Simulation summary

r²SCAN+rVV10 with HSE06 band edges gives Fm-3m RbBr(100) on Fddd InOF(011) a valence offset (film less substrate) of 0.171 eV and a conduction offset (film less substrate) of 2.39 eV. r²SCAN+rVV10 with HSE06 band edges gives the hexagonal CdS (10-10)/Ga2Te5 (100) heterojunction a valence offset (film less substrate) of -0.414 eV and a conduction offset (film less substrate) of 0.282 eV. r²SCAN+rVV10 with HSE06 band edges predicts that the KLuS2 (10-11)/GeSb2Te4 (0001) heterojunction has a valence offset (film less substrate) of -0.903 eV and a conduction offset (film less substrate) of 2.15 eV. r²SCAN+rVV10 with HSE06 band edges predicts that the Ca2GeO4 (100)/InGaN2 (110) [wurtzite (10-10)] heterojunction has a valence offset (film less substrate) of -1.98 eV and a conduction offset (film less substrate) of 1.87 eV. r²SCAN+rVV10 with HSE06 band edges predicts that the LaBO3 (101)/PbSe (100) heterojunction has a valence offset (film less substrate) of -3.22 eV and a conduction offset (film less substrate) of 3.20 eV. r²SCAN+rVV10 with HSE06 band edges predicts that the orthorhombic SrZrO3 (010)/CdGeAs2 (100) heterojunction has a valence offset (film less substrate) of -2.78 eV and a conduction offset (film less substrate) of 2.07 eV. In experiments on the interface of Si with ZnSe, the valence band offset is 1.25 eV (Si's edge is the higher, Si overlayer on f substrate, photoemission) and the conduction band offset is 0.22 eV (in size, amorphous Si on cleaved ZnSe, photoemission). r²SCAN+rVV10 with HSE06 band edges predicts that F-43m ZnSe(110) on Fd-3m Si(110) has a valence offset (film less substrate) of -0.966 eV and a conduction offset (film less substrate) of 0.259 eV. r²SCAN+rVV10 with HSE06 band edges predicts that the Na2S (110)/CdTe (110) heterojunction has a valence offset (film less substrate) of -1.69 eV and a conduction offset (film less substrate) of 0.600 eV. r²SCAN+rVV10 with HSE06 band edges gives the Gd3BiO3 (100)/PbTe (110) heterojunction (remark: 4f levels left out) a valence offset (film less substrate) of 1.41 eV and a conduction offset (film less substrate) of 1.65 eV. r²SCAN+rVV10 with HSE06 band edges gives Fm-3m BaSe(100) on P4mm BaTiO3(100) a valence offset (film less substrate) of 2.35 eV and a conduction offset (film less substrate) of 1.74 eV. r²SCAN+rVV10 with HSE06 band edges predicts that the CaF2 (111)/BAs (110) heterojunction has a valence offset (film less substrate) of -5.67 eV and a conduction offset (film less substrate) of 2.07 eV. r²SCAN+rVV10 with HSE06 band edges predicts that the tetragonal PbTiO3 (100)/InGaAs2 (100) [zincblende (110)] heterojunction has a valence offset (film less substrate) of -1.45 eV and a conduction offset (film less substrate) of 0.843 eV. r²SCAN+rVV10 with HSE06 band edges predicts that the ZnO (10-10)/Zr3N4 (100) heterojunction has a valence offset (film less substrate) of -1.32 eV and a conduction offset (film less substrate) of -0.754 eV. r²SCAN+rVV10 with HSE06 band edges predicts that the NaCl (100)/RbYS2 (11-20) heterojunction, coincidence cell 2 has a valence offset (film less substrate) of -2.39 eV and a conduction offset (film less substrate) of 1.07 eV. r²SCAN+rVV10 with HSE06 band edges gives the BeO (10-10)/CaAl4O7 (100) heterojunction a valence offset (film less substrate) of 0.0712 eV and a conduction offset (film less substrate) of 3.79 eV. r²SCAN+rVV10 with HSE06 band edges predicts that F-43m GaSb(110) on Fm-3m SnTe(110) has a valence offset (film less substrate) of -0.119 eV and a conduction offset (film less substrate) of 0.241 eV. r²SCAN+rVV10 with HSE06 band edges predicts that the CaF2 (110)/HfPdSn (110) heterojunction has a valence offset (film less substrate) of -6.73 eV and a conduction offset (film less substrate) of 2.19 eV. r²SCAN+rVV10 with HSE06 band edges predicts that the ZrOS (110)/BP (110) heterojunction has a valence offset (film less substrate) of -1.66 eV and a conduction offset (film less substrate) of -0.128 eV. r²SCAN+rVV10 with HSE06 band edges gives I-42d AgAlS2(110) on R-3m TlBiS2(01-12) a valence offset (film less substrate) of -0.931 eV and a conduction offset (film less substrate) of 1.86 eV. r²SCAN+rVV10 with HSE06 band edges predicts that the Si (110)/Dy2O3 (110) heterojunction (remark: 4f levels left out) has a valence offset (film less substrate) of 3.28 eV and a conduction offset (film less substrate) of -1.10 eV. r²SCAN+rVV10 with HSE06 band edges predicts that the Te (10-10)/InVO4 (011) heterojunction, coincidence cell 2 has a valence offset (film less substrate) of 2.96 eV and a conduction offset (film less substrate) of -1.28 eV. r²SCAN+rVV10 with HSE06 band edges gives the Si2N2O (110)/BiGaO3 (100) heterojunction a valence offset (film less substrate) of -0.503 eV and a conduction offset (film less substrate) of 3.21 eV. r²SCAN+rVV10 with HSE06 band edges gives P42/mnm TiO2(100) on R-3c LaAlO3(11-20) a valence offset (film less substrate) of -0.0825 eV and a conduction offset (film less substrate) of -1.95 eV. r²SCAN+rVV10 with HSE06 band edges gives the PbClF (001)/Ge (110) heterojunction, coincidence cell 2 a valence offset (film less substrate) of -3.40 eV and a conduction offset (film less substrate) of 0.211 eV. r²SCAN+rVV10 with HSE06 band edges predicts that the rhombohedral LaAlO3 (10-14)/Ga2AsP (112) [zincblende (110)] heterojunction has a valence offset (film less substrate) of -3.84 eV and a conduction offset (film less substrate) of -0.354 eV. r²SCAN+rVV10 with HSE06 band edges gives P63/mmc WS2(0001) on R-3m B6O(0001) a valence offset (film less substrate) of 2.07 eV and a conduction offset (film less substrate) of 0.772 eV. r²SCAN+rVV10 with HSE06 band edges gives the BeSiN2 (010)/PbTe (110) heterojunction a valence offset (film less substrate) of -2.09 eV and a conduction offset (film less substrate) of 4.02 eV. r²SCAN+rVV10 with HSE06 band edges predicts that P-4m2 InGaP2(112) [zincblende (110)] on F-43m AlAs(110) has a valence offset (film less substrate) of 0.204 eV and a conduction offset (film less substrate) of 0.00511 eV. r²SCAN+rVV10 with HSE06 band edges gives C2/m Y2Si2O7(110) on Fd-3m Ge(111) a valence offset (film less substrate) of -3.98 eV and a conduction offset (film less substrate) of 1.96 eV. r²SCAN+rVV10 with HSE06 band edges gives the ZnO (0001)A/AgCd2GaS4 (110) heterojunction, coincidence cell 2 a valence offset (film less substrate) of -0.845 eV and a conduction offset (film less substrate) of -0.549 eV. r²SCAN+rVV10 with HSE06 band edges gives the GeSe (100)/K2HgO2 (001) heterojunction a valence offset (film less substrate) of -0.190 eV and a conduction offset (film less substrate) of -2.15 eV. r²SCAN+rVV10 with HSE06 band edges gives Fm-3m NaCl(100) on P4/nmm TmOI(001) (remark: 4f levels left out) a valence offset (film less substrate) of -0.953 eV and a conduction offset (film less substrate) of 1.72 eV.